Simulation summary

an N vacancy in a stack of monoclinic HfO2(010) between TiN(001) electrodes with 7.5 more O per nm², in the electrode's outer plane at interface 1, at a site bonded to 5 Ti, 9.4×10¹³ per cm²
functional: HSE06
remark: one site in one model; the defect moves or rebonds away from this site; includes a wider rearrangement of the stack; not checked against measurements
formation energy at the electrode's Fermi level (against N2 molecules): -0.23 eV